Simulation summary

At the DFT-PBEsol level, the (110) surface of MgY2F8 (C2/m) (11.0 Å film) (remark: doubtful: the cell may not be fully relaxed) shows an ionization energy of 7.14 eV.
According to SCAN0, Se at the Ge position in stannite Cu$_2$HgGeS$_4$ (I$\bar{4}$2m) (1/5 substitution) has a calculated largest spacing between adjacent energy levels near the Fermi level of 1.985 eV and a calculated HOMO-LUMO energy gap ΔE$_{HL}$ of 1.985 eV. In experiments on undoped Cu2HgGeS4 (high-temperature orthorhombic, Pmn21), the band gap is 1.6 eV.
According to r²SCAN+D3(BJ)-ATM, the (100) surface of AgSbS (Pnma) (18.5 Å film) has a γ$_{surf}$ of 0.39 J/m^2.
At the DFT-r2SCAN level, a neutral N interstitial in Mg14MnGa (P-6m2) (48-atom cell) shows a density of electronic states g(E) within roughly 0.4 eV on either side of the Fermi level of 0.378 states/eV per atom, a degree of spin polarisation around E$_F$ of -13.69 % and a maximum spin magnetic moment on a single atom of 4.381 μB.
At the r²SCAN+SOC level, a neutral Si vacancy (7-fold site) in Y3GaSi3 (Imm2) (35-atom cell, from the pure elements) (remark: doubtful: it includes the strain energy of another functional's geometry) shows a defect formation energy of 2.43 eV.
At the mBEEF level, BaYLiSe3 (P21/m) shows a V/N of 28.2 Å^3/atom.
According to DFT-r2SCAN, In$_3$Al$_3$As$_4$Sb$_2$ (P2) has a cell parameter a of 6.060 angstrom, a unit-cell parameter b of 6.046 angstrom and a cell length c of 9.520 angstrom.
According to PBEsol+DMFT, the (100) surface of YMnFeGe2 (I-4m2) (3.9 Å film) has a maximum PM-phase persistent d-shell moment of 3.523 μB and a largest instantaneous d-shell moment m$_{inst}$ of 3.670 μB.
At the DFT-PBEsol level, Pd$_4$Cu$_3$In$_2$(001) (C2/m) (15.9-Å-thick slab) shows a work function φ of 4.53 eV.
According to DFT-r2SCAN, Sc6HfTi3N8 (Cm) has an average distance d$_{avg}$ from Hf to the 6 nearest atoms of 2.212 angstrom and an average distance d$_{avg}$ from Ti to the 6 nearest atoms of 2.174 angstrom.
According to PET-OMat-S (machine-learned potential), Zn4CuNiSe8 (F-43m) has a stiffness matrix element C11 of 87.18 GPa, a stiffness matrix element C12 of 53.58 GPa, a stiffness matrix element C44 of -109.8 GPa, a highest Γ-point phonon frequency of the simulation cell of 222.1 cm⁻¹ and a mixing energy relative to Zn$_5$NiSe$_8$ and Cu$_5$NiSe$_8$ in the F$\bar{4}$3m structure of 16.59 meV atom⁻¹.
At the DFT-PBEsol level, U$_4$Co$_3$PtSn$_2$ (Amm2) shows a ρ of 14.10 g/cm^3, a mean nearest-neighbour distance of 2.661 angstrom, a cell parameter a of 3.418 angstrom, a unit-cell parameter b of 10.36 angstrom, a cell length c of 10.38 angstrom and an average distance d$_{avg}$ from Co to the 9 nearest atoms of 2.763 angstrom.
According to r²SCAN+D3(BJ)-ATM, the (11-20) surface of Ti2AlC (R3m) (9.1 Å film) has a work function φ of 2.98 eV.
According to rVV10, GaSnTe (R$\bar{3}$m) (remark: without LO-TO splitting) has a highest-frequency Γ mode without LO–TO splitting of 218 cm⁻¹.
According to DFT-r2SCAN, Mn substituting for Fe in Fe2AlSi (P4/mmm) (1 in 16) (remark: doubtful) has a density of electronic states g(E) within roughly 0.4 eV on either side of the Fermi level of 0.620 states/eV per atom, a degree of spin polarisation around E$_F$ of -4.14 %, a net magnetic moment of the simulation cell (spin only) of 3.176 μB and a maximum spin magnetic moment on a single atom of 2.727 μB.
At the DFT-HSE06 level, MnAu$_6$Ag$_2$ (C2/m) shows a magnetic moment of 0.52 μB per atom.
According to DFT-r2SCAN, Cs2Ti2Te3Se (P1) has a V/N of 41.3 Å^3/atom.
At the rev-vdW-DF2 level, V substituting for W (next to 6 Te) in WMoSeTe3 (P-6m2) (1 in 6) (remark: doubtful: the moment doesn't fit the electron count, so bands are partly filled on this k-mesh) shows a calculated HOMO-LUMO energy gap ΔE$_{HL}$ of 0.000 eV.
According to r²SCAN+rVV10, neutral antisite Mn on the vanadium sublattice in YMnVSi$_2$ (I$\bar{4}$m2) (supercell of 25 atoms) (remark: doubtful) has a density of electronic states g(E) within roughly 0.4 eV on either side of the Fermi level of 0.460 states/eV per atom, a degree of spin polarisation around E$_F$ of -18.45 %, a net magnetic moment of the simulation cell (spin only) of 9.34 μB and a maximum spin magnetic moment on a single atom of 3.157 μB.
According to DFT-r2SCAN, a neutral native Ru interstitial in La$_9$Ru$_4$In$_5$ (I4/mmm) (36-atom supercell, elemental reference states) has a defect formation energy of 0.64 eV.
According to SevenNet-0 (machine-learned potential), Sc$_3$RhAl$_3$Sn$_2$ (P$\bar{6}$2m) has a stiffness matrix element C44 of 24.67 GPa, an isotropic Poisson ratio (VRH) of 0.378, a polycrystalline longitudinal sound velocity of 4.258 km s⁻¹, a polycrystalline transverse sound velocity of 1.888 km s⁻¹ and a Debye characteristic temperature from elastic data of 234.4 K.
At the DFT-PBEsol level, neutral interstitial H in Ba$_3$SrMg$_4$ (P4/mmm) (32-atom supercell, elemental reference states) shows a defect formation energy of -0.53 eV.
At the DFT-PBEsol level, Ag2PbMnCl6 (R-3) shows a maximum spin magnetic moment on a single atom of 4.417 μB.
According to DFT-HSE06, Ge at the Al position in Ti$_3$Cu$_4$Al (Pmm2) (1/4 substitution) has a substitution energy E$_{sub}$ of 0.07 eV.
At the r²SCAN+D3(BJ) level, HfZrN2 (Pmmn) shows a V/N of 11.7 Å^3/atom.
At the DFT-HSE06 level, GaAlBAs$_3$(100) (Imm2) (3.8-Å-thick slab) shows a calculated minimum vertical band gap of 2.065 eV.
At the DFT-r2SCAN level, the (100) surface of In3Ga2PSb4 (Imm2) (8.8 Å film) shows an EA of 3.97 eV.
At the DFT-r2SCAN level, Li at the Cu position (4-fold site) in Y$_2$Cu$_2$O$_5$ (Pnma) (1/8 substitution) (remark: doubtful) shows a net magnetic moment of the simulation cell (spin only) of 1.983 μB and a maximum spin magnetic moment on a single atom of 0.551 μB.
At the PET-OMat-S (machine-learned potential) level, Zr6IrBi2 (P-62m) shows a bulk elastic modulus of 104 GPa.
At the BLYP level, Ga at the Si position in SiC$_2$N$_4$ (Pn$\bar{3}$m) (1/8 substitution) shows a net magnetic moment of the simulation cell (spin only) of 0.927 μB and a maximum spin magnetic moment on a single atom of 0.049 μB.
At the DFT (LDA) level, P substituting for C (next to 4 Ge) in SnGe5C2 (Cm) (1 in 8) (remark: doubtful: it includes the strain energy of another functional's geometry) shows a substitution energy E$_{sub}$ of -1.62 eV.
According to HISS, ZrNiSi$_2$(001) (Cmcm) (7.6-Å-thick slab) has a calculated band gap E$_g$ of 0.00 eV.